According to r²SCAN+rVV10, one He atom on free-standing graphene with a divacancy has a zero-point energy correction at the permeation transition state relative to the free gas of 0.118 eV.

According to r2SCAN, Br on O's site in monoclinic HfO2 in P21/c (on the O site with 3 Hf neighbours at a mean 2.08 Å, net spin 0 μB at charge +3 and 1 μB at charge +2) (remark: it has rearranged away from the named sites; one charge is never the lowest (negative U); the host also self-traps holes; such energies were too low in their lab check) has a vertical photoionization energy for hole emission from charge state +3 of 2.95 eV.

At the HSE06 level, oxygen vacancy in amorphous indium–gallium–zinc oxide (In:Ga:Zn atomic ratio 2:1:3) (avg. over sites) (remark: a learned potential made the glass; not checked against measurements) shows a lowest single-step vacancy migration energy, charge state +2 of 0.55 eV.

At the HSE06 ΔSCF on HSE06+D3(BJ) geometries level, the mean line of the regular W atoms inside the monolayer WSe2 in a stack of non-crystalline HfO2 on top of a single WSe2 monolayer (remark: one small model of the interface) shows a core-level W 4f7/2 binding energy (from the valence band maximum of monolayer WSe2, calibrated to one measured line) of 31.66 eV.

According to PBEsol ΔSCF on r²SCAN geometries, hydrogen in an interstitial position next to a native oxygen interstitial (H_i–O_i) in ordered Hf0.5Zr0.5O2 in Pc (polar orthorhombic phase, Hf and Zr in alternate (001) planes, charge +1, on the O site with 2 Zr at 2.04 to 2.16 Å and 1 Hf at 2.13 Å, atom: O with 1 O at 1.45 Å, 2 Hf at 2.10 to 2.74 Å and 2 Zr at 2.18 to 2.75 Å, bonded to the defect's own O) (remark: such values missed their lab check) has an O 1s BE shift referenced to the same crystallographic site in the pristine host of 2.55 eV and an O 1s core-level binding energy shift relative to the average over O sites in the perfect crystal of 2.33 eV.

According to LAK on r²SCAN geometries, 3C-SiC (F-43m) with Ga on 3.7% of the C sites (1.8×10²¹ cm⁻³) (periodic array of neutral dopants, at the undoped r2SCAN lattice, no spin-orbit coupling) (remark: not checked against measurements; the valence band edge is ill-defined) has a computed mean energy of the second-lowest minority-spin impurity band in the gap (above the valence band edge) of 1.43 eV, a computed bottom of the second-lowest minority-spin impurity band in the gap (above the valence band edge) of 1.08 eV, a computed top of the second-lowest minority-spin impurity band in the gap (above the valence band edge) of 1.81 eV, a filling of the second-lowest minority-spin impurity band in the gap of 54 %, a share on Ga of the second-lowest minority-spin impurity band in the gap of 31 % and a 2nd-lowest minority-spin in-gap IB weight on Ga's neighbors of 26 %.

According to PBE0-D3(BJ)//ωB97X-D3(BJ), the Cu⁺ + NH3 + 2e⁻ product channel in the electron ionization of gas-phase Cu(NH3) (remark: not checked against measurements) has a thermochemical threshold at 0 K of 8.51 eV.

According to r²SCAN + spin-orbit coupling, Pt3Ga7 in Im-3m (r2SCAN-optimized geometry) has a ballistic conductance per unit area across the (001) plane of 0.426 ×10¹⁵ S/m², a ballistic conductance per unit area across the (110) plane of 0.404 ×10¹⁵ S/m² and a ballistic conductance per unit area across the (111) plane of 0.405 ×10¹⁵ S/m².

According to scalar-relativistic Hartree-Fock, a two-atom system of uncharged V and Cs in free space (lowest electronic state found, unrestricted calculation) (remark: unlike r2SCAN's) has a net number of unpaired electrons at 0.4 Å of 2, a net number of unpaired electrons at 1.3 Å of 6, a net number of unpaired electrons at 1.4 Å of 6, a net number of unpaired electrons at 1.5 Å of 6, a net number of unpaired electrons at 1.6 Å of 6 and a net number of unpaired electrons at 1.8 Å of 6.

According to HSE06 on r²SCAN geometries, an In atom (with a share of the trapped electrons; neighbours O at 2.17, 2.18, 2.23, 2.27 and 2.60 Å; nearest metal Ga at 2.61 Å; 3.3 Å from the defect) at interstitial H (charge -1; as a hydroxyl; nearest metals Ga at 2.3 Å, In at 2.6 Å, In at 2.7 Å, Ga at 2.7 Å and In at 2.9 Å) in a-In–Ga–Zn–O with cation ratio In:Ga:Zn = 2:2:1 (remark: such values missed their lab check, which had only other elements; a learned potential made the glass; the structure isn't a minimum in HSE06; metals trap two of the electrons, and in HSE06 such forms are almost never as stable as charge +1) has a quadrupole coupling constant C_Q of ¹¹⁵In of -189 MHz and an asymmetry parameter η of the electric field gradient tensor of 0.59.

At the RPBE//rev-vdW-DF2 level, CH3C(C)O* + O* -> CH2C(C)O* + OH* on Mo (110) (remark: not checked against measurements) shows a surface reaction energy ΔE, each adsorbate in its own cell of 1.06 eV.

According to r2SCAN, the O-site N dopant in amorphous InGaZnO (In/Ga/Zn = 1/2/1) (site: O, original bonds: O–Ga 1.82 Å, O–Ga 1.90 Å, O–In 2.20 Å) (remark: a learned potential made the glass; not checked against measurements, and a related check on crystals missed; a single hole may be bound too weakly; one site in one model) has a transition level ε(1+/0) measured down from the CBM of 0.90 eV, a transition level ε(0/1-) measured down from the CBM of 0.77 eV, a transition level ε(1+/0) measured from the VBM of 0.74 eV and a transition level ε(0/1-) measured from the VBM of 0.87 eV.

According to rev-vdW-DF2//r²SCAN+rVV10, the reaction aniline → NHPh* + H* (by N-H scission, opening one of the surface's Si-N bonds) on β-Si3N4(0001) with 6.0 OH/nm² and 6.0 NH/nm² (supercell area of 1.50 nm²) (remark: r2SCAN+rVV10 missed its lab check on barriers; the slab has a lower form) has a transition-state energy relative to the adsorbed state of 2.73 eV and a transition-state level, with the zero of energy at the separated reactants of 2.04 eV.

According to transition-state theory on optB88-vdW//r²SCAN+rVV10, the reaction [C4H9S]* + Ru(tmm)(CO)3 → [C4H9S]Ru(tmm)(CO)2* + CO (Ru(tmm)(CO)3 = tricarbonyl(trimethylenemethane)ruthenium) at a full inhibitor layer of butanethiol (bound by BuSH + OH* → C4H9S* + H2O; 5.2 per nm²) on amorphous InGaZnO4 with 6.9 OH per nm² (1.16 nm² cell, gas at 10 Pa) (remark: not checked against measurements; a higher saddle may lie on the way; from a constrained structure, not a true saddle; one patch of a glass that a learned potential made; the slab has a lower form; with estimated vibrations) has a log10 of the net turnover frequency in s⁻¹ at 150 °C, neglecting competing reactions of -26.9, a log10 of the net turnover frequency in s⁻¹ at 250 °C, neglecting competing reactions of -21.9 and a log10 of the net turnover frequency in s⁻¹ at 350 °C, neglecting competing reactions of -18.4.

At the RPBE//rev-vdW-DF2 level, CH3NC(CH3)NCH* + O* -> CH3NC(CH3)NC* + OH* on Ru (10-15) (remark: not checked against measurements) shows a surface reaction energy ΔE, each adsorbate in its own cell of -0.31 eV.

At the r²SCAN ΔSCF on HSE06 geometries level, an O atom (bonded to 1 H at 0.96 Å and 1 Si at 1.61 Å with an angle of 123°; 5.7 Å into the amorphous SiO2 from the interface) in a stack of SiO2 on Si(110) (remark: atoms' shifts narrowly missed their lab check; one small model of the interface) shows an O 1s XPS peak shift towards higher binding energy from the average position inside the amorphous SiO2 of 0.31 eV.